Relaxed structures from a DFT study of an In vacancy near the interface of HfO2 on In-terminated InAs(001)

They can include metastable forms and reference structures, such as a clean host or a free molecule. Learned potentials proposed many of the starting structures, and made any amorphous part.

A periodic cell (As40H2Hf42In47O95, charge +4, net moment 1 μB), relaxed in r2SCAN:
226
Lattice="12.2171 0 0 0 12.2171 0 -0.5656 0.4822 28.2393" pbc="T T T"
In 5.954 3.319 0.21
In 11.791 3.153 0.31
In 8.559 6.939 0.351
In 3.134 0.334 0.482
In 9.338 11.864 0.455
In 2.702 6.699 0.778
As 10.499 8.021 1.705
As 10.448 1.59 1.85
As 1.196 4.774 1.758
As 7.395 4.931 1.767
As 4.677 8.015 1.776
As 7.329 10.871 1.781
As 4.564 1.793 2.046
As 0.864 10.12 2.539
In 11.858 6.31 3.226
In 8.938 3.321 3.281
In 8.887 9.351 3.321
In 2.853 3.381 3.368
In 3.347 9.481 3.406
In 11.924 0.134 3.529
In 6.063 0.213 3.479
In 5.831 6.275 3.453
As 1.052 8.361 4.287
As 1.329 1.751 4.828
As 7.426 1.895 4.926
As 10.474 4.798 4.86
As 7.415 7.824 4.887
As 10.215 10.968 4.949
As 4.104 5.029 5.034
As 4.532 11.016 5.078
In 5.741 3.413 6.333
In 11.894 9.464 6.316
In 2.811 0.281 6.446
In -0.092 3.356 6.414
In 8.939 6.302 6.407
In 8.856 0.333 6.52
In 5.969 9.306 6.521
As 1.499 5.022 7.731
As 4.342 1.812 7.926
As 10.554 1.788 7.899
As 7.367 4.81 7.899
As 4.304 7.757 7.864
As 10.521 7.822 7.864
As 1.313 10.857 7.858
As 7.454 10.892 8.03
In 5.817 0.211 9.435
In 8.982 3.309 9.362
In 2.772 3.393 9.384
In -0.136 6.325 9.417
In 2.799 9.296 9.427
In 12.011 12.37 9.405
In 5.85 6.324 9.46
In 9.031 9.295 9.508
As 7.433 1.762 10.801
As 1.284 1.754 10.853
As 10.442 4.855 10.911
As 4.38 10.807 10.925
As 4.274 4.877 10.998
As 7.404 7.818 11.002
As 1.294 7.857 11.043
As 10.646 10.758 10.988
In 8.892 12.284 12.216
In 5.968 3.357 12.321
In 11.926 3.235 12.382
In 2.789 12.384 12.357
In 8.92 6.301 12.591
In 5.945 9.385 12.606
In 2.783 6.372 12.666
In -0.034 9.396 12.801
As 4.489 1.683 13.627
As 10.216 1.724 13.701
As 7.709 10.796 13.949
As 1.249 4.61 14.007
As 7.347 4.717 14.11
As 10.582 7.658 14.141
As 4.3 7.977 14.165
As 1.498 11.098 14.226
In 5.982 12.376 15.124
In 3.106 3.175 15.241
In 11.771 0.457 15.337
In 8.514 2.733 15.513
In 11.52 5.53 15.515
In 5.603 6.118 15.508
In 9.516 9.296 15.892
In 3.241 9.735 15.955
O 11.101 10.783 16.011
O 10.063 4.139 16.121
O 3.931 4.914 16.054
O 5.129 10.84 16.217
O 6.685 1.72 16.424
O 2.754 1.712 16.601
O -0.124 2.02 16.771
H 8.076 9.35 16.827
O 9.449 1.69 17.153
O 1.585 9.255 17.288
O 10.86 8.358 17.513
O 5.62 6.337 17.646
O 8.432 6.546 17.626
O 11.792 5.355 17.673
Hf -0.223 10.145 17.727
Hf 10.718 3.228 17.829
O 4.146 9.05 17.802
Hf 1.477 1.713 18.014
Hf 3.877 5.285 18.077
Hf 5.689 10.373 18.174
O 0.798 11.945 18.248
Hf 5.843 1.823 18.275
O 4.693 3.359 18.303
Hf 10.231 6.696 18.485
O 7.536 11.398 18.48
O 4.913 12.295 18.502
O 2.283 3.906 18.551
O 10.118 10.873 18.558
O 2.302 6.532 18.696
Hf 9.086 0.487 18.765
Hf 7.086 6.809 18.991
O 6.918 8.885 18.988
O 9.751 4.602 19.144
Hf 2.597 8.672 19.079
O 0.114 3.09 19.201
O 7.565 2.029 19.25
Hf 0.775 5.161 19.438
O 10.035 2.125 19.626
O 0.478 9.617 19.648
O 2.587 1.268 19.68
Hf 8.644 9.956 19.701
O 9.029 7.757 19.843
O 2.914 10.589 19.756
O 11.762 6.865 19.936
O 4.36 5.106 20.055
O 7.239 5.062 20.067
Hf 3.459 3.22 20.25
O 4.344 7.91 20.176
O 5.358 10.463 20.238
Hf 8.481 3.487 20.318
O 5.043 1.907 20.436
Hf 1.238 11.517 20.376
Hf 4.249 12.128 20.467
O 11.728 12.529 20.53
O 9.002 11.836 20.68
O 2.138 4.913 20.995
Hf 11.553 2.359 21.095
O 1.84 7.857 21.101
Hf -0.063 8.405 21.232
O 10.237 9.525 21.188
O -0.285 4.541 21.397
Hf 3.458 6.514 21.408
O 6.89 7.301 21.438
Hf 5.629 8.908 21.484
O 7.694 9.76 21.688
O 1.258 2.537 21.806
O 2.64 12.171 21.84
O 5.8 12.355 21.919
O 9.748 3.202 21.996
O 6.993 3.28 22.019
O 8.887 5.834 22.04
Hf 8.892 7.95 21.988
Hf 10.554 11.511 22.031
O 0.411 10.462 22.127
O 3.728 2.92 22.31
Hf 6.902 5.306 22.274
O 5.004 5.624 22.504
Hf 5.524 1.975 22.599
O 10.867 7.427 22.627
O 11.269 1.138 22.72
Hf 10.568 5.081 22.809
O 4.218 8.061 22.764
Hf 1.422 4.466 22.895
Hf 2.311 1.46 23.207
O 5.604 10.092 23.224
Hf 7.172 11.411 23.163
O 2.743 5.866 23.329
O 9.029 12.318 23.287
Hf 9.851 1.922 23.944
O 0.09 5.63 23.854
O 10.787 10.566 23.938
O 8.611 8.023 23.956
O 4.071 1.057 24.104
O 6.698 1.06 24.111
O 11.123 3.493 24.146
O 6.856 5.339 24.32
Hf 0.7 10.55 24.256
O 1.827 3.142 24.371
Hf 4.554 6.148 24.417
O 1.1 12.624 24.447
Hf 4.252 9.236 24.519
O 9.84 5.715 24.691
O 0.404 8.563 24.662
O 2.71 10.531 24.72
Hf 10.609 7.802 24.787
O 8.434 3.003 24.925
O 7.843 10.554 24.93
O 5.765 7.823 25.04
O 3.202 7.62 25.27
O 4.183 4.538 25.442
O 10.654 0.937 25.514
Hf 7.499 8.618 25.646
Hf 11.608 4.765 25.715
Hf 9.752 11.15 25.704
Hf 8.208 4.897 25.823
Hf 3.956 12.233 25.913
Hf 7.055 1.782 25.969
O 9.71 9.082 26.035
O 5.081 10.475 25.973
Hf 1.353 7.368 26.09
O -0.084 11.038 26.095
O 1.368 5.287 26.216
O 11.562 6.79 26.238
Hf 0.352 0.97 26.283
Hf 2.606 3.691 26.287
O 2.473 1.487 26.578
O 8.034 6.761 26.601
O 5.313 1.204 26.695
O 8.28 12.656 26.665
O 0.168 3 26.822
O 6.92 3.627 26.964
O 10.021 4.453 27.009
H 2.823 6.697 27.462
O 6.949 8.983 27.603
O 1.048 8.582 27.689
O 10.144 11.103 27.776
O 3.522 11.44 27.823
O 3.413 4.005 28.025
In 5.248 10.169 28.133
In -0.099 10.345 28.113
O 0.615 12.487 28.19

A periodic cell (As40H2Hf42In47O95, charge +2, net moment 1 μB), relaxed in r2SCAN:
226
Lattice="12.2171 0 0 0 12.2171 0 -0.5656 0.4822 28.2393" pbc="T T T"
O 0.853 0.694 0.042
In 5.856 3.206 0.139
In 11.971 2.724 0.188
In 8.49 6.867 0.412
In 9.274 11.893 0.424
In 2.838 0.121 0.734
In 2.755 6.609 0.754
As 10.585 7.994 1.548
As 1.235 4.62 1.62
As 7.254 4.879 1.729
As 10.324 1.627 1.838
As 7.33 10.802 1.777
As 4.467 8.115 1.932
As 4.519 1.719 1.968
As 1.278 10.643 2.057
In 11.547 5.936 2.807
In 8.946 9.264 3.237
In 11.992 0.155 3.303
In 2.835 3.283 3.296
In 8.784 3.288 3.258
In 5.94 0.115 3.424
In 5.808 6.372 3.369
In 2.773 9.195 3.673
As 1.333 1.699 4.796
As 10.424 4.725 4.819
As 10.378 10.896 4.798
As 7.387 1.759 4.899
As 7.437 7.823 4.852
As 4.246 4.882 4.98
As 4.399 10.854 4.969
In -0.121 3.268 6.312
In 8.931 6.294 6.344
As 2.782 6.418 6.316
In 2.871 0.231 6.362
In 8.93 0.226 6.415
In 5.853 3.281 6.438
In 5.931 9.324 6.427
In 11.774 9.609 6.565
As 1.46 4.864 7.84
As 4.339 7.649 7.84
As 4.357 1.721 7.937
As 10.579 1.718 7.861
As 7.446 4.774 7.904
As 10.519 7.751 7.882
As 1.411 10.843 7.888
As 7.485 10.825 7.969
In 9.029 3.241 9.358
In 2.868 9.229 9.442
In -0.183 12.343 9.414
In 5.886 12.365 9.412
In 2.883 3.275 9.468
In 5.9 6.223 9.481
In -0.123 6.333 9.477
In 9.014 9.262 9.508
As 7.464 1.722 10.8
As 1.295 1.709 10.891
As 10.466 4.816 10.92
As 4.422 10.771 10.925
As 4.311 4.836 11.045
As 7.405 7.774 11.012
As 10.656 10.717 10.974
As 1.338 7.842 11.08
In 8.93 12.254 12.195
In 6.003 3.297 12.337
In 2.836 12.342 12.348
In 11.932 3.207 12.397
In 8.938 6.276 12.586
In 5.971 9.358 12.612
In 2.795 6.339 12.694
In -0.025 9.381 12.8
As 4.506 1.65 13.657
As 10.219 1.694 13.716
As 1.254 4.58 14.033
As 7.754 10.773 13.952
As 7.36 4.698 14.121
As 10.58 7.652 14.162
As 4.308 7.968 14.182
As 1.516 11.09 14.234
In 6.028 12.345 15.11
In 3.118 3.155 15.239
In 11.802 0.446 15.318
In 8.527 2.724 15.501
In 11.526 5.539 15.515
In 5.613 6.106 15.492
In 9.465 9.36 15.817
In 3.235 9.743 15.95
O 3.931 4.913 16.046
O 11.082 10.799 16.032
O 10.072 4.14 16.122
O 5.154 10.819 16.215
O 6.692 1.709 16.422
O 2.741 1.705 16.61
O -0.136 2.02 16.772
H 8.132 9.342 16.906
O 9.436 1.694 17.175
O 1.567 9.272 17.3
O 10.862 8.375 17.538
O 5.617 6.352 17.639
O 8.426 6.557 17.644
O 11.784 5.382 17.68
Hf -0.252 10.144 17.738
Hf 10.709 3.233 17.826
O 4.129 9.064 17.807
Hf 1.46 1.711 18.018
Hf 3.865 5.309 18.06
Hf 5.682 10.378 18.174
Hf 5.84 1.831 18.26
O 4.696 3.378 18.289
O 0.781 11.958 18.276
O 2.277 3.93 18.536
Hf 10.229 6.727 18.494
O 7.529 11.411 18.522
O 4.906 12.302 18.482
O 10.113 10.901 18.607
O 2.289 6.554 18.685
Hf 9.079 0.506 18.796
Hf 7.072 6.821 18.994
O 6.905 8.897 19.005
O 9.743 4.611 19.141
Hf 2.577 8.689 19.079
O 0.108 3.102 19.198
O 7.555 2.046 19.252
Hf 0.766 5.175 19.432
O 10.026 2.138 19.636
O 2.593 1.305 19.676
O 0.458 9.628 19.67
Hf 8.632 9.974 19.724
O 2.892 10.61 19.742
O 9.021 7.789 19.858
O 4.357 5.137 20.037
O 11.752 6.881 19.956
O 7.228 5.088 20.074
Hf 3.473 3.239 20.22
O 4.329 7.928 20.179
O 5.33 10.473 20.236
Hf 8.463 3.516 20.314
O 5.049 1.917 20.41
Hf 1.219 11.516 20.4
Hf 4.233 12.146 20.447
O 11.72 12.534 20.565
O 8.988 11.864 20.745
O 2.136 4.922 20.983
Hf 11.531 2.388 21.098
O 1.832 7.869 21.108
O 10.216 9.549 21.234
Hf -0.066 8.424 21.258
O -0.3 4.559 21.383
Hf 3.455 6.526 21.41
O 6.87 7.318 21.463
Hf 5.604 8.92 21.489
O 7.665 9.78 21.695
O 1.22 2.538 21.821
O 2.644 12.183 21.824
O 5.801 12.369 21.889
O 9.719 3.247 21.986
O 6.971 3.302 22.022
O 8.87 5.867 22.042
Hf 8.867 7.969 22.007
Hf 10.561 11.523 22.077
O 0.398 10.469 22.162
O 3.723 2.93 22.267
Hf 6.893 5.322 22.316
O 4.988 5.625 22.513
Hf 5.506 1.986 22.579
O 10.848 7.457 22.643
O 11.179 1.177 22.706
Hf 10.555 5.112 22.801
O 4.216 8.077 22.774
Hf 1.408 4.484 22.876
Hf 7.145 11.422 23.134
Hf 2.315 1.471 23.207
O 5.574 10.13 23.222
O 2.724 5.895 23.319
O 9.029 12.265 23.426
O 0.078 5.656 23.831
Hf 9.829 1.964 23.969
O 8.594 8.068 23.974
O 10.833 10.621 24.037
O 4.076 1.078 24.099
O 6.685 1.077 24.079
O 11.09 3.53 24.126
O 1.011 0.439 24.34
O 1.875 3.177 24.315
O 6.854 5.366 24.34
Hf 0.727 10.601 24.339
Hf 4.523 6.164 24.427
Hf 4.258 9.282 24.545
O 9.821 5.755 24.682
O 0.385 8.599 24.683
O 2.735 10.6 24.702
Hf 10.589 7.849 24.794
O 8.379 3.042 24.884
O 7.742 10.546 24.95
O 5.756 7.842 25.054
O 3.191 7.671 25.261
O 4.136 4.565 25.445
O 10.626 0.966 25.523
Hf 9.596 11.215 25.625
Hf 11.58 4.83 25.708
Hf 7.473 8.599 25.708
Hf 6.997 1.843 25.928
Hf 8.241 4.898 25.861
O 9.698 9.149 26.037
O 5.034 10.483 26.045
Hf 3.915 12.298 25.985
Hf 1.347 7.387 26.08
O 1.366 5.357 26.181
O 11.524 6.841 26.245
Hf 0.336 1.008 26.267
Hf 2.525 3.683 26.278
O 0.219 11.122 26.302
O 2.414 1.458 26.502
O 8.198 0.5 26.634
O 0.257 3.128 26.569
O 8.067 6.768 26.625
O 5.26 1.332 26.709
O 6.905 3.662 26.964
O 10.031 4.349 26.971
H 2.902 6.725 27.426
O 1.005 8.478 27.727
O 6.879 8.918 27.657
O 10.07 11.184 27.661
O 3.491 11.522 27.861
O 3.326 4.052 28.006
In -0.391 10.061 28.118
In 5.146 10.133 28.193

A periodic cell (As40H2Hf42In47O95, net moment 1 μB), relaxed in r2SCAN:
226
Lattice="12.2171 0 0 0 12.2171 0 -0.5656 0.4822 28.2393" pbc="T T T"
O 0.903 0.689 0.073
In 5.895 3.238 0.227
In 12.039 2.756 0.269
In 8.595 6.877 0.428
In 9.288 11.895 0.454
In 2.866 0.093 0.778
In 2.75 6.525 0.784
As 10.652 7.959 1.635
As 1.195 4.632 1.735
As 7.34 4.894 1.743
As 7.345 10.801 1.799
As 10.369 1.604 1.865
As 4.534 8.029 1.878
As 4.548 1.685 1.99
As 1.291 10.644 2.083
In 2.861 3.275 3.33
In 8.857 3.302 3.29
In 11.907 6.231 3.255
In 9.007 9.285 3.275
In 11.992 0.128 3.41
In 5.872 6.337 3.431
In 5.971 0.104 3.487
In 2.946 9.255 3.584
As 1.323 1.719 4.843
As 10.449 4.714 4.844
As 7.44 1.745 4.914
As 4.263 4.868 4.931
As 1.329 7.608 4.896
As 7.468 7.847 4.883
As 10.439 10.826 4.897
As 4.455 10.837 5.035
In 2.832 0.193 6.397
In 8.96 0.174 6.445
In -0.111 3.316 6.442
In 5.832 3.295 6.396
In 8.948 6.264 6.378
In 12.036 9.248 6.362
In 5.903 9.219 6.581
As 1.497 5.028 7.648
As 4.181 7.546 7.641
As 10.551 1.699 7.882
As 4.32 1.752 7.925
As 7.386 4.793 7.918
As 10.492 7.763 7.912
As 1.366 10.782 7.878
As 7.471 10.837 7.986
In 8.996 3.258 9.349
In 2.75 3.391 9.339
In 2.958 9.182 9.342
In 5.848 0.168 9.406
In -0.118 6.242 9.391
In 5.786 6.382 9.377
In -0.178 12.309 9.387
In 9.006 9.26 9.508
As 1.291 1.721 10.845
As 7.444 1.726 10.802
As 10.443 4.815 10.922
As 4.399 10.775 10.921
As 4.29 4.853 10.965
As 1.337 7.833 10.995
As 7.386 7.771 11.006
As 10.651 10.714 10.982
In 8.932 12.267 12.19
In 5.965 3.326 12.293
In 2.82 12.362 12.321
In 11.928 3.198 12.366
In 2.782 6.34 12.618
In 8.921 6.277 12.572
In 5.952 9.355 12.59
In -0.002 9.347 12.745
As 4.49 1.669 13.645
As 10.223 1.696 13.724
As 7.726 10.793 13.941
As 1.236 4.595 14.012
As 7.335 4.693 14.111
As 10.575 7.657 14.152
As 4.288 7.957 14.169
As 1.518 11.074 14.212
In 5.998 12.36 15.111
In 3.084 3.161 15.224
In 11.818 0.434 15.305
In 8.518 2.725 15.497
In 11.512 5.54 15.511
In 5.591 6.099 15.487
In 9.43 9.413 15.739
In 3.234 9.73 15.94
O 11.073 10.803 16.041
O 10.063 4.138 16.133
O 3.918 4.9 16.063
O 5.151 10.823 16.227
O 6.678 1.703 16.44
O 2.724 1.713 16.611
O -0.149 2.003 16.786
H 8.185 9.327 16.93
O 9.416 1.699 17.189
O 1.569 9.267 17.308
O 5.613 6.34 17.649
O 10.882 8.361 17.563
O 11.781 5.372 17.69
O 8.426 6.542 17.658
Hf -0.264 10.125 17.737
Hf 10.703 3.226 17.83
O 4.129 9.059 17.813
Hf 1.452 1.701 18.026
Hf 3.864 5.294 18.07
Hf 5.678 10.371 18.181
Hf 5.838 1.821 18.275
O 4.693 3.366 18.309
O 0.783 11.947 18.29
Hf 10.233 6.724 18.501
O 7.527 11.404 18.531
O 4.902 12.294 18.498
O 2.273 3.921 18.552
O 10.115 10.896 18.617
O 2.289 6.545 18.695
Hf 9.078 0.499 18.804
Hf 7.07 6.811 19
O 6.905 8.889 19.007
Hf 2.576 8.681 19.081
O 0.103 3.093 19.208
O 9.742 4.598 19.155
O 7.55 2.036 19.272
Hf 0.761 5.164 19.441
O 10.025 2.127 19.649
O 2.592 1.295 19.683
O 0.457 9.618 19.676
Hf 8.634 9.965 19.73
O 2.894 10.596 19.757
O 9.021 7.784 19.867
O 11.753 6.87 19.971
O 4.354 5.124 20.051
O 7.228 5.08 20.084
Hf 3.465 3.227 20.237
O 4.334 7.918 20.187
O 5.332 10.463 20.247
Hf 8.463 3.508 20.328
O 5.042 1.904 20.43
Hf 1.216 11.505 20.405
Hf 4.231 12.134 20.464
O 11.722 12.527 20.578
O 8.993 11.854 20.75
O 2.132 4.916 20.992
Hf 11.53 2.38 21.11
O 1.834 7.863 21.115
O 10.218 9.54 21.243
Hf -0.063 8.42 21.271
O -0.299 4.545 21.395
Hf 3.456 6.517 21.417
O 6.874 7.311 21.479
Hf 5.608 8.912 21.502
O 7.668 9.773 21.703
O 1.224 2.527 21.829
O 2.639 12.176 21.833
O 5.799 12.355 21.905
O 9.719 3.239 21.997
O 6.965 3.294 22.036
O 8.875 5.858 22.049
Hf 8.871 7.962 22.019
Hf 10.564 11.515 22.09
O 0.396 10.456 22.172
O 3.721 2.928 22.283
Hf 6.898 5.312 22.338
O 4.993 5.62 22.517
Hf 5.5 1.973 22.598
O 11.183 1.17 22.717
O 10.854 7.448 22.654
Hf 10.556 5.099 22.817
O 4.218 8.069 22.781
Hf 1.411 4.473 22.888
Hf 2.308 1.458 23.23
O 5.58 10.115 23.239
Hf 7.147 11.415 23.16
O 2.726 5.887 23.322
O 9.03 12.261 23.424
O 0.081 5.641 23.842
Hf 9.837 1.946 23.995
O 8.602 8.062 23.983
O 4.076 1.062 24.099
O 6.688 1.067 24.092
O 11.095 3.515 24.137
O 10.835 10.621 24.051
O 1.871 3.166 24.326
O 1.01 0.424 24.362
O 6.853 5.354 24.353
Hf 4.525 6.149 24.435
Hf 0.719 10.589 24.377
Hf 4.26 9.262 24.563
O 9.825 5.741 24.688
O 0.385 8.583 24.704
O 2.739 10.585 24.718
Hf 10.593 7.829 24.811
O 8.382 3.031 24.89
O 7.754 10.537 24.966
O 5.759 7.824 25.07
O 3.19 7.653 25.268
O 4.132 4.541 25.425
O 10.637 0.95 25.54
Hf 11.581 4.806 25.727
Hf 7.475 8.587 25.729
Hf 9.608 11.204 25.661
Hf 7.001 1.83 25.949
Hf 8.253 4.879 25.893
Hf 3.911 12.264 26.002
Hf 1.351 7.366 26.111
O 9.71 9.135 26.052
O 5.04 10.447 26.064
O 1.369 5.332 26.197
Hf 0.344 0.99 26.312
Hf 2.538 3.664 26.296
O 11.527 6.819 26.259
O 0.212 11.099 26.33
O 2.422 1.447 26.49
O 8.213 0.493 26.646
O 0.254 3.11 26.598
O 8.088 6.761 26.626
O 5.274 1.276 26.7
O 6.907 3.645 26.978
O 10.024 4.343 26.973
H 2.889 6.71 27.43
O 6.925 8.913 27.67
O 10.08 11.18 27.68
O 1.012 8.45 27.752
O 3.495 11.502 27.867
O 3.376 4.04 27.998
In -0.418 10.001 28.181
In 5.171 10.11 28.223

A periodic cell (As40H2Hf42In47O95, charge +3), relaxed in r2SCAN:
226
Lattice="12.2171 0 0 0 12.2171 0 -0.5656 0.4822 28.2393" pbc="T T T"
O 0.82 0.706 0.042
In 5.849 3.218 0.119
In 11.954 2.733 0.189
In 8.549 6.863 0.416
In 9.271 11.888 0.429
In 2.83 0.124 0.677
In 2.739 6.502 0.723
As 1.16 4.606 1.635
As 10.65 7.928 1.584
As 7.249 4.878 1.715
As 10.327 1.605 1.847
As 4.503 8.03 1.824
As 7.334 10.782 1.789
As 4.522 1.693 1.931
As 1.288 10.647 2.001
In 11.851 6.138 3.139
In 2.784 3.226 3.193
In 8.768 3.276 3.213
In 9.033 9.278 3.186
In 11.967 0.087 3.299
In 5.93 0.108 3.406
In 5.769 6.333 3.355
In 2.868 9.208 3.466
As 1.322 1.65 4.759
As 10.37 4.705 4.777
As 1.31 7.517 4.849
As 7.491 7.759 4.79
As 7.378 1.745 4.887
As 4.116 4.846 4.895
As 10.441 10.806 4.855
As 4.353 10.816 4.965
In 6.311 9.625 6.132
In 12.016 3.215 6.203
In 5.77 3.278 6.341
In 12.016 9.222 6.297
In 2.83 0.217 6.378
In 8.996 0.228 6.361
As 2.821 6.344 6.436
In 8.977 6.275 6.364
As 1.319 4.825 7.732
As 10.56 1.733 7.849
As 7.375 4.775 7.841
As 1.312 10.807 7.817
As 4.314 1.744 7.902
As 10.489 7.783 7.885
As 7.538 10.912 8.013
In 8.996 3.249 9.327
In 5.851 0.218 9.381
In 2.803 3.308 9.377
In 12.022 6.315 9.421
In 11.996 12.341 9.376
In 9.064 9.286 9.494
In 6.185 6.028 9.777
In 2.55 9.602 9.76
As 1.269 1.725 10.848
As 7.438 1.751 10.796
As 10.432 4.812 10.914
As 4.228 4.865 11.002
As 4.46 10.84 10.973
As 10.647 10.75 10.998
As 1.266 7.794 11.095
As 7.454 7.866 11.078
In 8.896 12.276 12.2
In 5.967 3.322 12.329
In 11.906 3.197 12.382
In 2.808 12.422 12.375
In 8.959 6.277 12.625
In 2.778 6.368 12.742
In 5.948 9.379 12.698
In -0.06 9.402 12.84
As 4.496 1.69 13.681
As 10.2 1.702 13.719
As 1.236 4.572 14.018
As 7.757 10.793 13.973
As 7.343 4.708 14.113
As 10.585 7.65 14.192
As 4.287 7.978 14.218
As 1.503 11.116 14.235
In 6.025 12.361 15.122
In 11.768 0.453 15.339
In 3.097 3.18 15.272
In 8.516 2.728 15.513
In 11.528 5.524 15.531
In 5.614 6.111 15.513
In 9.488 9.318 15.897
O 3.913 4.941 16.047
In 3.218 9.774 15.974
O 11.086 10.787 16.03
O 10.055 4.142 16.126
O 5.138 10.832 16.209
O 6.689 1.728 16.42
O 2.733 1.703 16.61
O -0.136 2.029 16.767
H 8.067 9.348 16.862
O 9.442 1.685 17.168
O 1.563 9.275 17.301
O 10.847 8.375 17.534
O 5.613 6.357 17.643
O 8.421 6.563 17.643
O 11.781 5.374 17.68
Hf 10.705 3.232 17.834
O 4.127 9.069 17.808
Hf -0.245 10.157 17.752
Hf 1.455 1.709 18.026
Hf 3.856 5.32 18.073
Hf 5.681 10.38 18.177
Hf 5.834 1.839 18.269
O 4.691 3.386 18.281
O 0.773 11.958 18.271
O 2.273 3.935 18.538
Hf 10.221 6.717 18.504
O 7.526 11.411 18.515
O 4.905 12.306 18.479
O 10.104 10.889 18.596
O 2.28 6.558 18.69
Hf 9.076 0.502 18.796
Hf 7.07 6.822 19.002
O 6.903 8.899 19.006
O 9.741 4.615 19.143
Hf 2.578 8.688 19.09
O 7.556 2.047 19.246
O 0.107 3.096 19.197
Hf 0.763 5.172 19.443
O 10.024 2.14 19.631
O 2.594 1.31 19.677
O 0.457 9.622 19.673
Hf 8.626 9.974 19.734
O 2.886 10.616 19.736
O 9.015 7.783 19.86
O 4.355 5.14 20.041
O 11.75 6.881 19.955
O 7.224 5.084 20.072
Hf 3.472 3.239 20.223
O 4.322 7.929 20.18
O 5.325 10.473 20.231
Hf 8.458 3.514 20.318
O 5.052 1.92 20.402
Hf 1.215 11.508 20.421
Hf 4.23 12.148 20.445
O 11.719 12.531 20.558
O 8.99 11.862 20.735
O 2.135 4.919 20.988
Hf 11.53 2.38 21.101
O 1.829 7.867 21.115
O 10.213 9.543 21.233
Hf -0.071 8.419 21.267
O -0.301 4.554 21.377
Hf 3.452 6.525 21.422
O 6.863 7.314 21.461
Hf 5.602 8.92 21.49
O 7.662 9.777 21.697
O 1.216 2.533 21.826
O 2.642 12.176 21.826
O 5.794 12.368 21.889
O 9.717 3.239 21.983
O 6.97 3.297 22.022
O 8.865 5.86 22.039
Hf 8.862 7.963 22.011
Hf 10.556 11.518 22.081
O 0.395 10.466 22.163
O 3.721 2.918 22.265
Hf 6.887 5.316 22.319
O 4.983 5.614 22.518
Hf 5.505 1.982 22.585
O 10.843 7.447 22.64
O 11.181 1.168 22.706
Hf 10.552 5.106 22.798
O 4.218 8.071 22.774
Hf 1.407 4.476 22.882
Hf 7.137 11.42 23.148
Hf 2.31 1.463 23.213
O 5.567 10.126 23.219
O 2.723 5.886 23.328
O 9.02 12.266 23.409
O 0.075 5.651 23.828
Hf 9.822 1.959 23.963
O 8.593 8.061 23.977
O 10.828 10.622 24.035
O 4.069 1.073 24.104
O 6.676 1.067 24.086
O 11.091 3.521 24.117
O 1.884 3.168 24.32
O 6.843 5.362 24.343
O 1.011 0.434 24.353
Hf 4.526 6.151 24.438
Hf 0.72 10.596 24.354
Hf 4.257 9.272 24.546
O 9.816 5.743 24.677
O 0.379 8.59 24.675
O 2.733 10.591 24.716
Hf 10.587 7.836 24.794
O 8.371 3.033 24.88
O 7.748 10.536 24.951
O 5.755 7.836 25.063
O 3.193 7.662 25.257
O 10.609 0.959 25.522
O 4.133 4.561 25.469
Hf 9.598 11.207 25.636
Hf 11.575 4.817 25.704
Hf 7.475 8.59 25.713
Hf 6.994 1.835 25.934
Hf 8.24 4.889 25.86
O 9.71 9.139 26.043
O 5.05 10.48 26.034
Hf 3.915 12.284 25.984
Hf 1.346 7.373 26.066
O 1.361 5.343 26.176
O 11.52 6.828 26.241
Hf 0.31 0.998 26.278
Hf 2.512 3.67 26.286
O 0.192 11.106 26.307
O 2.402 1.429 26.538
O 8.187 0.487 26.642
O 0.254 3.119 26.56
O 8.074 6.76 26.627
O 5.25 1.335 26.705
O 6.905 3.657 26.964
O 10.023 4.331 26.963
H 2.909 6.699 27.392
O 1.009 8.443 27.724
O 6.909 8.915 27.666
O 10.062 11.173 27.668
O 3.513 11.499 27.86
O 3.305 4.037 28.024
In -0.43 9.992 28.112
In 5.176 10.129 28.176
